Computed values

At the r²SCAN + SOC level, BiThNSe2 in P4/nmm shows an electronic band gap at the r2SCAN+SOC level of 0.00 eV.
According to r²SCAN + SOC, SrRh2P2 in P3_221 has an electronic band gap at the r2SCAN+SOC level of 0.17 eV.
At the r²SCAN + SOC level, PbZnCl4 in I4_1/amd shows an electronic band gap at the r2SCAN+SOC level of 3.66 eV.
According to r²SCAN + SOC, Na4Au2BiSb in Amm2 has an electronic band gap at the r2SCAN+SOC level of 0.32 eV.
According to r²SCAN + SOC, AgSbSe2 in C2/c has an electronic band gap at the r2SCAN+SOC level of 0.70 eV. In experiments on AgSbSe2 (Fm-3m), the band gap is 0.58 eV (298 K).
At the r²SCAN + SOC level, Ca4N2HBr in R-3m shows an electronic band gap at the r2SCAN+SOC level of 2.62 eV.
At the r²SCAN + SOC level, C18H18O5 in C2 shows an electronic band gap at the r2SCAN+SOC level of 3.03 eV.
At the r²SCAN + SOC level, K6OI2Cl2 in C2/m shows an electronic band gap at the r2SCAN+SOC level of 2.23 eV.
At the r²SCAN + SOC level, K2CaTiO4 in Pmn2_1 shows an electronic band gap at the r2SCAN+SOC level of 4.05 eV.
At the r²SCAN + SOC level, InIrSe3 in C2/m shows an electronic band gap at the r2SCAN+SOC level of 0.36 eV.
At the r²SCAN + SOC level, SrCaSe2 in R-3m shows an electronic band gap at the r2SCAN+SOC level of 2.41 eV.
According to r²SCAN + SOC, SrSb2S4 in Cc has an electronic band gap at the r2SCAN+SOC level of 1.81 eV.